{"formula": "gaseous As(OH)", "case": "name: hydroxoarsenic", "xc": "ωB97M-V//ωB97X-D3(BJ)", "As-centred 4p character of the orbital holding the additional electron in the structurally relaxed anion [%]": 94, "excess-electron orbital RMS radius (optimised anion) [Å]": 1.8}
{"formula": "amorphous SiO2 surface bearing 4.1 OH groups per nm²", "case": "reaction O-H* + SiH3(NEt2) → O-SiH3* + HNEt2 (first ligand exchange), slab model with a 1.45 nm² lateral cell", "xc": "r²SCAN+rVV10", "remark": "one patch of a glass that a learned potential made", "product-state bond length of the newly formed Si–O bond [Å]": 1.66}
{"formula": "solid Cu(C10H19N2)2 (C10H19N2 has SMILES C[N-]C(C)=CC(C)=NCC(C)C)", "case": "C2/c phase, molecular solid, 2 formula units in each primitive cell", "xc": "r²SCAN+rVV10//rev-vdW-DF2", "remark": "the same calculation in rev-vdW-DF2 missed its lab check on differences between like compounds", "sublimation energy excluding zero-point and thermal contributions [kJ mol⁻¹]": 143.1, "approximate solid-to-gas enthalpy change at 298 K (static energy change − 2RT) [kJ mol⁻¹]": 138.1}
{"formula": "the gas-phase reaction SiMe2Cl2 + HF → SiMeFCl2 + CH4", "xc": "transition-state theory on CCSD(T)//PBE0-D3(BJ)", "remark": "not checked against measurements; the barrier from the reactants' complex may be much higher", "log10(k′/s⁻¹), with k′ the pseudo-first-order rate constant at 100 Pa co-reactant and 200 °C": -15.8, "log10(k′/s⁻¹), with k′ the pseudo-first-order rate constant at 100 Pa co-reactant and 300 °C": -12.6, "log10(k′/s⁻¹), with k′ the pseudo-first-order rate constant at 100 Pa co-reactant and 400 °C": -10.3}
{"formula": "freestanding (011)-oriented antipolar Pbca ZrO2 thin film with a thickness of 8 cation layers", "case": "indexed with a = 10.1 Å, b = 5.3 Å, c = 5.1 Å, coverage of 6 H2O per 74 Å² on each surface", "xc": "r²SCAN+rVV10", "remark": "not checked against measurements", "mean cation Bader charge Q_B in cation layer 1 from the surface, averaged over the upper and lower faces [e]": 2.69, "mean cation Bader charge Q_B in cation layer 2 from the surface, averaged over the upper and lower faces [e]": 2.68, "mean cation Bader charge Q_B in cation layer 3 from the surface, averaged over the upper and lower faces [e]": 2.68, "mean cation Bader charge Q_B in cation layer 4 from the surface, averaged over the upper and lower faces [e]": 2.68}
{"formula": "gas-phase reaction ZnHEt → ZnH + Et", "xc": "ωB97M-V//PBE0-D3(BJ)", "remark": "this method missed its lab check", "bond dissociation enthalpy, ΔH_298 [kJ mol⁻¹]": 281.9, "reaction Gibbs energy, Δ_rG, at T = 298 K and p = 1 bar [kJ mol⁻¹]": 234, "reaction Gibbs energy, Δ_rG, at T = 500 K and p = 1 bar [kJ mol⁻¹]": 201, "reaction Gibbs energy, Δ_rG, at T = 700 K and p = 1 bar [kJ mol⁻¹]": 169}
{"formula": "Ru atom occupying an Ta site in amorphous TaC", "case": "averaged over sites", "xc": "RPBE on r²SCAN geometries", "remark": "not checked against measurements; a learned potential made the glass", "substitution energy with bulk Ru and bulk Ta as reference states [eV]": 1.57}
{"formula": "FeSi-type ruthenium monosilicide", "case": "aluminum interstitial, Δμ_i = 0 for all elements, relative to the elemental phases", "xc": "rev-vdW-DF2 with HSE06 band edges", "remark": "an unsure finite-size correction; a lower state may be missing; not checked against measurements", "defect formation energy E^f for a mid-gap Fermi level [eV]": 4.33, "equilibrium charge state for a mid-gap Fermi level [e]": 2}